Simulation summary

We ran scalar-relativistic r2SCAN on an isolated pair of neutral Rh and Au atoms (lowest electronic state found) and found that its highest occupied one-electron energy level at an internuclear separation of 1.5 Å is -3.85 eV, its highest occupied one-electron energy level at an internuclear separation of 1.6 Å is -3.99 eV, its highest occupied one-electron energy level at an internuclear separation of 1.8 Å is -4.19 eV, its highest occupied one-electron energy level at an internuclear separation of 2 Å is -4.57 eV, its highest occupied one-electron energy level at an internuclear separation of 2.2 Å is -4.87 eV and its highest occupied one-electron energy level at an internuclear separation of 2.4 Å is -5.12 eV.